DFT results

r2SCAN predicts that Sn substituting for Si (site 2 of 2) in WTiSi2C4 (space group P3m1) (25% Sn) has a density of states within about 0.4 eV of the Fermi level of 0.270 states/eV per atom.
PBEsol gives Zr substituting for Sc (ZrSc) (5-fold site) in Sc3AlO6 (scandium aluminum oxide) (space group C2/m) (1 of 12 replaced) a net spin moment of the cell of 1 μB and a largest spin moment on one atom of 0.224 μB.
PET-OMAD-S (machine-learned potential) gives SrMg5Se5S (space group Cm) a shear modulus (Hill average) of 37.79 GPa, a Young's modulus (Hill average) of 93.96 GPa, a highest zone-centre vibration of the computed cell of 310.4 cm⁻¹, an energy of mixing from SrMg5Se6 and SrMg5S6 in the C2/m structure of 5.530 meV/atom, a Poisson's ratio (Hill average) of 0.243 and a longitudinal speed of sound in a polycrystal of 5.186 km/s.
r2SCAN+D4+SOC gives a (001) slab of Bi5Se8 (bismuth selenide) (space group F-43m) (slab thickness = 6.0 Å) a work function of 5.20 eV.
r2SCAN gives ScPt2Zn3 (space group P6/mmm) a lattice constant a of 5.108 Å and a lattice constant c of 4.276 Å.
r2SCAN predicts that Al substituting for Ni in Ni3ZnSi2 (space group P6/mmm) (1 in 18) has a lattice constant a of 4.932 Å, a lattice constant c of 3.710 Å, a mean distance from the doped site to its 10 nearest neighbours of 2.495 Å and a change in volume per atom of 1.288 %.
PET-OMAD-S (machine-learned potential) gives Cd substituting for Au (CdAu) in ZrAu2 intermetallic (space group I4/mmm) (1 of 18 replaced) a substitution energy of 1.14 eV.
optB88-vdW predicts that Hf substituting for Pb in rock-salt PbSe (space group Fm-3m) (1 in 16) (remark: doubtful: it includes the strain energy of another functional's geometry) has a substitution energy of -0.10 eV.
PBEsol predicts that a (100) slab of Fe4Ni5 intermetallic (space group I4/mmm) (slab thickness = 3.8 Å) has a work function of 4.49 eV.
r2SCAN predicts that BaIrRhGa5 intermetallic (space group C2/m) has a density of states within about 0.4 eV of the Fermi level of 0.414 states/eV per atom and an energy of mixing from BaIr2Ga5 and BaRh2Ga5 in the Immm structure of -1.338 meV/atom.
r2SCAN predicts that Pb substituting for Sc in CaScCuS3 (space group Cmcm) (1 in 6) has a substitution energy of 5.36 eV.
HSEsol gives Zn4SSe3 (space group P3m1) a calculated widest gap near the Fermi level of 2.400 eV and a calculated gap between filled and empty levels of 2.400 eV.